Simulation summary

compound & symmetry & case & method & remark & result \\
\hline
adsorbate-free W(110) & - & N atom (in C8H24N4Ta; bonded to 2 C and Ta) of reacted Ta(NMe2)5 (split into C8H24N4Ta (on W) and C2H6N (on W)), areal coverage of 0.88 per square nanometer & PBEsol ΔSCF on r²SCAN+rVV10 geometries & not checked against measurements; other products may be lower; the hole is probably overscreened in this small cell; a charge-transfer final state, so the main line may lie higher & N 1s CLS vs. the average over distinct N sites bonded to 2 C and Ta in gaseous pentakis(dimethylamido)tantalum(V), aligned to the vacuum level by adding the adsorbate-free slab's work function 0.13 eV \\
gas-phase reaction TaO(NEt2)3 → TaO(NEt2)2 + NEt2 & - & - & ωB97M(2)//PBE0-D3(BJ) & not checked against measurements & bond strength as the dissociation enthalpy at T = 298 K 390.9 kJ/mol \\
the aqueous cleavage of the Si-Si bond of Si(SiH3)(SnH3)(OH)-SiH3 (a cluster model of SiGeSn) by HF & - & 3 further explicit waters, etchant at 1 mol/L, associative path & ωB97M-V/C-PCM//B3LYP-D4 & this method missed its lab check; the change with temperature is unreliable; a structure keeps a stray imaginary mode & log10 of the per-bond transition state theory rate in s⁻¹ at 80 °C in 1 M etchant -4.7 \\
stumpflite (PtSb) & - & structure optimized with r2SCAN & LAK + Boltzmann transport with a constant mean free path & the same calculation in r2SCAN missed its lab check & initial slope dρ_H/dB of the ordinary Hall resistivity for B ∥ a at 295 K (negative if electron-like) -1.08 ×10⁻¹⁰ m³/C; low-field ordinary R_H (295 K, H ∥ c) -2.52 ×10⁻¹⁰ m³/C; directionally averaged low-field Hall coefficient R_0 at T = 295 K -1.56 ×10⁻¹⁰ m³/C \\
phosphosilicate glass with one P to eight Si (modelled as Si32P4O74) & - & one N2 molecule & transition-state theory on PBE0-D3(BJ) on r²SCAN+rVV10 geometries & not checked against measurements; the glass is a bond-switching model; uncertain by an order of magnitude or more; a real film may be far more permeable & log10 permeability in mol/(m s Pa) at 25 °C (dilute-gas limit, median of 5 cells) -30.6; log10 permeability in mol/(m s Pa) at 200 °C (dilute-gas limit, median of 5 cells) -24.9; log10 permeability in mol/(m s Pa) at 400 °C (dilute-gas limit, median of 5 cells) -21.9; log10 permeability in mol/(m s Pa) at 900 °C (dilute-gas limit, median of 5 cells) -18.9 \\
gas-phase dissociation Ru(Me-amd)2(CO)2 → Ru(Me-amd)2(CO) + CO & - & Me-amd: N,N'-dimethylacetamidinato & PBE0-D3(BJ)//ωB97X-D3(BJ) & not checked against measurements & BDE(0 K) 1.89 eV \\
Al1 N1 & P6₃mc, #186 & hexagonal wurtzite, tensile loading parallel to [0001], cell otherwise free to deform & PBEsol & the same calculation in r2SCAN missed its lab check & tensile σ_ideal (first true-stress peak) 41.1 GPa \\
C1 Ta1 & Fm3̄m, #225 & Mn diffusion by exchange with a vacancy, substitutional on the C site, paired with V_C & r2SCAN & not checked against measurements; activation energies built on it missed their lab check & migration barrier in all three dimensions 2.09 eV; highest saddle-point energy for solute jumps, relative to the most stable solute–vacancy pair 0.95 eV \\
hydroxylated monoclinic ZrO2(-111), with 4.5 bridging OH per nm² & - & N atom (in C7H12NOZr; bonded to 2 C and Zr, and to Zr of the surface) of the adsorbed product of the step O-Zr(C5H5)(NMe2)2* + H2O → O-Zr(C5H5)(NMe2)(OH)* + HNMe2 (earlier: ZrCp(NMe2)3 binds at O-H and loses NMe2 as HNMe2), coverage 0.75 per nm² & r²SCAN ΔSCF on r²SCAN+rVV10 geometries & its lab check passed, but had no case like this; the product may have lower forms & N 1s XPS binding energy referred to the vacuum level of the surface before adsorption and calibrated to a single measured peak 402.65 eV \\
bare CoSi2(111), ending in a Si-Co-Si trilayer & - & Cl atom (bonded to Mo) of intact adsorbed MoO2Cl2, coverage 0.91 per nm² & r²SCAN+rVV10 & partly dissociated, with a bond stretched by over 18% & bond distance R(Cl–Mo) 2.34 angstrom; height above the topmost non-hydrogen atom of the adsorbate-free surface 3.1 angstrom \\
amorphous phase of In-Ga-Zn-O with 1:3:2 cation stoichiometry & - & In atom (bonded to 5 O; 3.67 Å from the defect) at an O vacancy holding two H (charge 0; as two H on metals; the missing O was bonded to 2 Ga and 1 Zn; nearest metals Ga at 1.7 Å, Zn at 2.0 Å, Ga at 2.0 Å, Ga at 3.1 Å and In at 3.4 Å) & r2SCAN & such values missed their lab check, which had only other elements; a learned potential made the glass & nuclear quadrupole interaction constant C_Q(¹¹⁵In) 227 MHz; asymmetry parameter η of the electric field gradient tensor 0.63 \\
Al-decorated Σ9 (221)[11̄0] symmetric tilt grain boundary in fcc Rh & - & replacing Rh, 4.62 solute atoms per nm² & r2SCAN & - & d_min(Al-Rh) 2.64 angstrom; nearest-neighbour Al–Al spacing (minimum) 2.69 angstrom; Bader charge of the Al solute 2.09 e; normal expansion relative to the clean grain boundary -0.01 angstrom \\
second transition state in the aqueous cleavage of the Si-O bond of Si(CH3)2(OH)-OSi(OH)3 (a cluster model of a low-k organosilicate) by OH⁻ & - & 3 further explicit waters, etchant at 1 mol/L, associative path; at this point: Si-O breaks & B3LYP-D4/C-PCM & - & silicon–oxygen separation along the bond to the leaving group 2.374 angstrom; imaginary-mode frequency ν_i (magnitude) 130 cm-1 \\
Ba1 Ga1 Ge1 & P6₃/mmc, #194 & structure optimized with r2SCAN & PBEsol + Boltzmann transport with a constant mean free path & the same calculation in r2SCAN missed its lab check & apparent carrier concentration from the magnitude of the mean Hall coefficient at 295 K 2.53 ×10²² cm⁻³; ratio of Hall mobility to mean free path (in nm) at 295 K 1.10 cm² V⁻¹ s⁻¹ \\
gas-phase dissociation SH(OiPr)⁺ → SH + OiPr⁺ (rearranged) & - & - & ωB97M-V//ωB97X-D3(BJ) & not checked against measurements; the ion is at best metastable & E_diss at 0 K -0.31 eV \\
parallel-stacked bilayer MoS₂ at the midpoint of the sliding path from AbA BcB to AbA CaC & - & site letters run upward, cations lowercase and anions uppercase, doped between two symmetric gate electrodes, Fermi statistics at 300 K, nuclei fixed & LDA & not checked against measurements & electronic free energy relative to AbA BcB stacking at an electron density of 3×10¹³ cm⁻² 19.52 meV per unit cell \\
L12 ScGa3 & Pm-3m & - & RPBE & not checked against measurements & ballistic conductance per unit area across the (001) plane 0.820 ×10¹⁵ S/m²; ballistic conductance per unit area across the (110) plane 0.818 ×10¹⁵ S/m²; ballistic conductance per unit area across the (111) plane 0.803 ×10¹⁵ S/m²; ballistic conductance per area, mean over all planes 0.819 ×10¹⁵ S/m² \\
amorphous InGaZnO₄ with a low mass density of 5.53 g cm⁻³ & - & O atom (bonded to 3 In and 1 Zn; 2.27 Å from the defect) at an O vacancy (charge +2; the missing O was bonded to 2 In, 1 Ga and 1 Zn; nearest metals Ga at 2.0 Å, Zn at 2.0 Å, In at 2.2 Å, In at 2.7 Å and In at 2.8 Å) & r2SCAN & such values missed their lab check; a learned potential made the glass & ¹⁷O QCC (C_Q) 2.21 MHz; asymmetry parameter η of the electric field gradient tensor 0.61 \\
amorphous Al₂O₃ with 7.2 F/nm² & - & reaction Al(TMEDA)* + 3 F* → Al vacancy + AlF3(TMEDA)(g) (TMEDA = tetramethylethylenediamine) at a top Al atom (originally bonded to 2 O and 2 F), surface unit cell of 1.11 nm² & ωB97M-V//r²SCAN+rVV10 & not checked against measurements; one patch of a glass that a learned potential made; the surface is metastable, as it has a lower form & E_des of the etch product 3.22 eV \\
product complex of the gas-phase ligand exchange GeCl4 + Al(N(CH3)2)3 → GeCl3N(CH3)2 + Al(N(CH3)2)2Cl & - & S = 0 & PW6B95-D3(BJ)//ωB97X-D3(BJ) & not checked against measurements & H_rel (298 K, separated reactants as zero) -166.3 kJ/mol \\
the reaction Ru(CH3CH(CH2)CH3)Cl3* → Ru(CH3C(CH2)CH3)Cl3* + H* on Al-terminated RuAl(100) & - & - & optB88-vdW//rev-vdW-DF2 & the same calculation in rev-vdW-DF2 missed its lab check; the barrier may be too low, as DFT didn't follow the whole path & energy barrier for the surface reaction from the adsorbed initial state 0.44 eV \\
rutile TiO₂ & - & (111) film strained 25% of the way to the lattice of RuO2, space group Imma, the ideal rutile cell's axes a ≤ b & PBEsol & the same calculation in r2SCAN+rVV10 missed its lab check; r2SCAN+rVV10 missed a lab check of how strain shifts anatase's soft mode; undoped rutile TiO2 comes out much too soft & frequency of the soft mode polarized along a 86 cm-1; b-axis soft-mode frequency 86 cm-1; soft-mode frequency along the c axis 68 cm-1; Δε_soft/ε_ion along a 0.18; soft-mode share of the b-axis lattice permittivity 0.18; soft-mode fraction of the ionic dielectric constant along c 0.51 \\
rutile SnO₂ (112)[11̄0] symmetric tilt grain boundary & - & - & r2SCAN & - & closest O-O contact distance 2.39 angstrom; shortest O–Sn separation 1.95 angstrom; closest Sn-Sn contact distance 3.09 angstrom \\
Al7 B1 N8 & Cm, #8 & Ta on the B site, atomically ordered alloy & r2SCAN & - & Ta–N nearest-neighbour bond length for charge +2 1.95 angstrom; magnitude of the Ta displacement from its lattice site for defect charge +2 0.15 angstrom; Ta–N nearest-neighbour bond length for charge +1 1.97 angstrom; magnitude of the Ta displacement from its lattice site for defect charge +1 0.30 angstrom; Ta–N nearest-neighbour bond length for charge 0 2.08 angstrom; magnitude of the Ta displacement from its lattice site for defect charge 0 0.36 angstrom \\